First-principles data

Crystal; Space group; System; Theory; Remark; Result; measured
rock-salt strontium monotelluride; -; ε_biax = -3.6% in the (111) plane; CHGNet 0.3.0 (machine-learned potential); -; cell volume per atom 36.9 Å³ per atom; -
Ru; Fm-3m; -; PBEsol; -; "elastic stiffness c44 275.2 GPa; Poisson's ratio from the Hill-averaged bulk and shear moduli 0.247; longitudinal wave velocity of the polycrystalline aggregate 7.028 km/s; transverse elastic wave velocity in the polycrystal 4.072 km/s; Debye temperature derived from elastic moduli 566.8 K"; "Ru (P63/mmc): longitudinal speed of sound = 6.534 km/s (298 K), transverse speed of sound = 3668 m/s (polycrystal, 293 K); Ru (hcp, P63/mmc): Poisson's ratio = 0.25 (298 K, annealed); Ru (hexagonal, P63/mmc): Debye temperature = 600 K (approximate)"
BiO6Pb2Ta; Fm-3m, cubic; -; SevenNet-l3i5 (machine-learned potential); -; cell volume per atom 15.9 Å³ per atom; -
O2SnTi; R-3m, rhombohedral; -; r2SCAN; doubtful; DOS near EF (about ±0.2 eV) 0.521 states/eV per atom; -
AsI4Tl; Cmmm, orthorhombic; -; revPBE+D3(BJ); without LO-TO splitting; highest-frequency Γ mode without LO–TO splitting 179 cm^-1; -
BaH2Te2Ti; Pmm2, orthorhombic; ε_biax = +1.5% in the (100) plane; PBE; -; cell volume per atom 20.9 Å³ per atom; -
Cs3F9MnZn2; P63/mmc, hexagonal; -; PBE+U; -; magnetic moment per atom 0.33 μB per atom; -
Cl6Cs2LuNa double perovskite; Fm-3m, cubic; -; PBEsol; -; cell volume per atom 29.4 Å³ per atom; -
ordered Al0.5In0.5; P4/mmm, tetragonal; -; PBE; -; "lattice constant a 3.218 Å; c-axis lattice parameter 4.271 Å; density 5.323 g/cc; avg. NN distance rNN 3.121 Å; closest interatomic contact involving indium 3.121 Å"; -
AlB2N3; Imm2, orthorhombic; -; SevenNet-l3i5 (machine-learned potential); -; cell volume per atom 7.4 Å³ per atom; -
Ba3O9SnTi2; Cmmm, orthorhombic; -; PBEsol; doubtful; directionally averaged hole effective mass (harmonic mean) 1.168 m_e; -
AlAs3In2; I-4m2, tetragonal; -3% [110] uniaxial strain; rev-vdW-DF2; -; cell volume per atom 27.1 Å³ per atom; -
C3O8Ti; C2/m, monoclinic; -; LDA; doubtful: the gap is so narrow that the bands may be crossed or inverted; calculated electronic band gap 0.14 eV; -
NbS4Sn; -; freestanding sheet; PBEsol; -; DOS near EF (about ±0.2 eV) 0.492 states/eV per atom; -
ZrSnS4; P2/m; at 1 GPa; PET-MAD-S 1.6+D3(BJ) (machine-learned potential); without LO-TO splitting; highest-frequency Γ mode without LO–TO splitting 348 cm^-1; -
Al4AsP2Sb; P-42m, tetragonal; uniaxial strain ∥ [110]: -3.6%, transverse dimensions constant; GFN1-xTB (tight binding); -; "strain energy Es 11.24 meV atom⁻¹; uniaxial stress (tension positive) -4.821 GPa"; -
Zn3SSeTe; P3m1; -; PBE; -; "directionally averaged hole effective mass (harmonic mean) 0.207 m_e; Voigt–Reuss–Hill shear modulus 26.21 GPa; VRH Young's modulus 67.67 GPa; elastic stiffness c11 93.75 GPa; elastic stiffness c12 35.17 GPa"; -
B3Ba3F3Mg2O9Zn; R3, rhombohedral; -; PBE+D3; -; formation energy per atom -2.83 eV/atom; -
ordered NbAs0.5P0.5; Imm2, orthorhombic; -1% [001] uniaxial strain; PBE; -; "lattice constant a 3.409 Å; b 10.30 Å; c-axis lattice parameter 11.47 Å; density 7.213 g/cc; avg. NN distance rNN 2.568 Å; minimum distance from As to its nearest neighbors 2.569 Å"; -
RbAsF6 (rubidium hexafluoroarsenate(V)); R-3, rhombohedral; -; HSE06@PBE; -; calculated lowest direct bandgap 8.178 eV; -
MoNbSe2Te2; -; freestanding sheet, biaxial strain ε∥ = +1.5%; r2SCAN+rVV10; -; DOS near EF (about ±0.2 eV) 0.436 states/eV per atom; -
TiVO4; Pmc21; +2% biaxial strain in the (001) plane, other dimensions held; PBE; -; "DOS near EF (about ±0.4 eV) 0.220 states/eV per atom; spin polarization near EF 78.46 %; largest on-site spin moment 1.020 Bohr magnetons; strain energy Es 8.495 meV atom⁻¹; avg. in-plane stress (+ = tension) 4.685 GPa"; -
GeN4SiSn; Pm, monoclinic; -; PET-OMat-S+D3(BJ) (machine-learned potential); -; bulk elastic modulus 122 GPa; -
Al8Eu2Fe; P4/mmm, tetragonal; -; PBE+U; -; "lattice constant a 4.302 Å; c-axis lattice parameter 11.42 Å"; -